DFT results

crystal	space group	system	method	result	experimental value
Mg3Sc2N4	Cm	no spin	r²SCAN	crystal density 2.99 g/cm^3; cohesive energy 4.83 eV atom⁻¹	-
K2NiF4-type Ba2RuO4	#139	-	r²SCAN	crystal density 6.74 g/cm^3; signed distance to the hull of all other phases (positive above) -8 meV/atom; density of states at the Fermi level 0.30 per eV per atom	-
ReRu2Ir5	#123	-	r²SCAN	crystal density 19.92 g/cm^3; signed distance to the hull of all other phases (positive above) 59 meV/atom; cohesive energy 7.04 eV atom⁻¹; density of states at the Fermi level 1.00 per eV per atom	-
SrCuS2O6	#2	-	r²SCAN	crystal density 3.83 g/cm^3; signed distance to the hull of all other phases (positive above) 45 meV/atom; cohesive energy 4.67 eV atom⁻¹	-
Nb5Ge2	#11	spin-unpolarized	r²SCAN	crystal density 8.34 g/cm^3; cohesive energy 6.14 eV atom⁻¹; density of states at the Fermi level 0.385 per eV per atom	-
terbium orthoferrite	#161	-	r²SCAN	crystal density 7.54 g/cm^3; signed distance to the hull of all other phases (positive above) 48 meV/atom	TbFeO3 (Pnma): density = 7.657 g/cm³ (single crystal, X-ray density, X-ray diffraction)
CuCoO2	#29	-	r2SCAN+U	crystal density 4.64 g/cm^3; signed distance to the hull of all other phases (positive above) 243 meV/atom; density of states at the Fermi level 0.24 per eV per atom	-
Fe3Ni24Ge4Sb	#221	-	r²SCAN	crystal density 9.22 g/cm^3; signed distance to the hull of all other phases (positive above) 36 meV/atom; cohesive energy 4.64 eV atom⁻¹; density of states at the Fermi level 0.69 per eV per atom	-
Sb4As2Te3	#8	-	r2SCAN+rVV10	crystal density 6.37 g/cm^3; signed distance to the hull of all other phases (positive above) 15 meV/atom; cohesive energy 2.82 eV atom⁻¹; density of states at the Fermi level 0.03 per eV per atom	-
BiGeS4	#2	-	r2SCAN+rVV10	crystal density 4.14 g/cm^3; signed distance to the hull of all other phases (positive above) 72 meV/atom; cohesive energy 3.47 eV atom⁻¹	-
Fe24AsSe3S20	Cmm2	-	r²SCAN	crystal density 3.97 g/cm^3; signed distance to the hull of all other phases (positive above) 13 meV/atom; cohesive energy 4.28 eV atom⁻¹; density of states at the Fermi level 0.19 per eV per atom	-
Si2O3I2	C2	-	r2SCAN+rVV10	crystal density 3.24 g/cm^3; signed distance to the hull of all other phases (positive above) 56 meV/atom; cohesive energy 5.04 eV atom⁻¹	-
ZnMo2O5	#156	-	r²SCAN	crystal density 6.37 g/cm^3; signed distance to the hull of all other phases (positive above) 13 meV/atom; cohesive energy 5.37 eV atom⁻¹	-
Y2TiN2	#5	-	r²SCAN	crystal density 5.42 g/cm^3; signed distance to the hull of all other phases (positive above) 50 meV/atom; cohesive energy 6.06 eV atom⁻¹; density of states at the Fermi level 0.34 per eV per atom	-
Fr3RbPt2BiSb3	Pm	-	r2SCAN+rVV10	crystal density 7.29 g/cm^3; signed distance to the hull of all other phases (positive above) 3 meV/atom	-
Zr3PtB3	#15	spin-unpolarized	r²SCAN	crystal density 8.60 g/cm^3; cohesive energy 6.87 eV atom⁻¹; density of states at the Fermi level 0.272 per eV per atom	-
Na4Ba8IBr3O24	#221	-	r²SCAN	crystal density 5.78 g/cm^3; signed distance to the hull of all other phases (positive above) 46 meV/atom; cohesive energy 4.02 eV atom⁻¹	-
LaW2N3	#12	-	r²SCAN	crystal density 12.16 g/cm^3; signed distance to the hull of all other phases (positive above) 172 meV/atom; cohesive energy 6.55 eV atom⁻¹; density of states at the Fermi level 0.07 per eV per atom	-
NaFeGa4O8	#8	-	r2SCAN+U	crystal density 5.41 g/cm^3; signed distance to the hull of all other phases (positive above) 13 meV/atom	-
Pb2S	#51	-	r2SCAN+rVV10	crystal density 8.88 g/cm^3; signed distance to the hull of all other phases (positive above) 23 meV/atom; cohesive energy 3.52 eV atom⁻¹; density of states at the Fermi level 0.21 per eV per atom	-
Ba3CS	R3m	-	r²SCAN	crystal density 3.81 g/cm^3; signed distance to the hull of all other phases (positive above) 44 meV/atom; cohesive energy 4.31 eV atom⁻¹; density of states at the Fermi level 0.44 per eV per atom	-
Ga2TiS5	P21/c	-	r2SCAN+rVV10	crystal density 3.34 g/cm^3; signed distance to the hull of all other phases (positive above) 99 meV/atom; cohesive energy 4.27 eV atom⁻¹	-
zinc thioaluminate	#82	-	r²SCAN	crystal density 2.81 g/cm^3; signed distance to the hull of all other phases (positive above) -23 meV/atom; cohesive energy 4.12 eV atom⁻¹	ZnAl2S4 (wurtzite, P63mc): density = 2.65 g/cm³ (direct experimental density, not x-ray)
PdNbO4	#109	-	r²SCAN	crystal density 6.22 g/cm^3; cohesive energy 5.45 eV atom⁻¹	-